crystal & symmetry & experimental value & method & formation energy per atom [eV atom⁻¹] \\
\hline
HfPd4Zn2Sn & P4/mmm & - & DFT (r2SCAN) & -0.6 \\
marcasite-type iron diphosphide & Pnnm & formation enthalpy -46 kcal/mol, or -0.665 eV/atom (298 K) & DFT (r2SCAN) & -0.4 \\
Cs2Be3Se4 & Ibam & - & DFT (r2SCAN) & -1.1 \\
Ta5Ru6Sn & P2/m & - & DFT (r2SCAN) & -0.4 \\
Li2PuGeSe4 & P2/m & - & DFT (r2SCAN) & -1.2 \\
Mg5Rh & C2/m & - & DFT (r2SCAN) & -0.2 \\
YSc2HfN4 & P2/m & - & DFT (r2SCAN) & -2.1 \\
Mn2Te2S & R-3m & - & r2SCAN+rVV10 & -0.6 \\
LaY2Au3 & P4/mmm & - & DFT (r2SCAN) & -0.9 \\
YCd2 & P6/mmm & - & DFT (r2SCAN) & -0.4 \\
NaTl2BiF6 & P21/c & - & DFT (r2SCAN) & -2.4 \\
Na3Ca2EuBiSb2 & Amm2 & - & r2SCAN+rVV10 & -0.9 \\
Sr4Ta2O9 & P21/c & - & DFT (r2SCAN) & -3.3 \\
CaSc4Zn5 & P4/mmm & - & DFT (r2SCAN) & -0.4 \\
Zr2TiAgC & P4/mmm & - & DFT (r2SCAN) & -0.4 \\
SrYBS4 & P21/m & - & DFT (r2SCAN) & -1.7 \\